1. Sc<sub>3</sub>VO<sub>6</sub> in R-3, #148: r2SCAN formation energy from the elements -3.55 eV/atom